ZnRh2B (space group P2_1/m), Rh(Zn)[0] center, 32-atom simulation cell, with respect to the elemental phases | SOGGA11 (remark: doubtful: it includes the strain energy of another functional's geometry) | defect formation energy: 1.2 eV
hexagonal tungsten carbide (space group P-6m2), La(W) center, sublattice concentration 1/18 | r2SCAN+rVV10 (remark: doubtful: the average over energy may be far from the value at the Fermi level itself, and can even change the other way) | density of states N(E) averaged over approximately E_F ± 0.4 eV: 0.284 states/eV per atom
Ni2PtCo3 (11-20) (space group P3m1), film 3.8 angstroms in thickness | HSEsol | magnetic moment per atom: 1.4 μB/atom
Mo6Ti (100) (space group Fmmm), film 4.7 angstroms in thickness | r2SCAN+SOC | density of states N(E) averaged over approximately E_F ± 0.2 eV: 0.911 states/eV per atom
Sn2Pb5Se7 (001) (space group C2/m), film 9.5 angstroms in thickness | MACE-MPA-0 (machine-learned potential) | surface formation energy: 0.2 J/m2
CuAuZr (11-20) (space group P-6m2), film 13.4 angstroms in thickness | EAM (force field) | surface formation energy: 1.3 J/m2
Sc3SiSe (100) (space group P2_1/m), film 14.9 angstroms in thickness | HSE | density of states N(E) averaged over approximately E_F ± 0.2 eV: 0.481 states/eV per atom
In2SnO5 (space group Cmcm), (001) surface, 5.2 Å film | r2SCAN+rVV10 | conduction band minimum below the vacuum level: 4.5 eV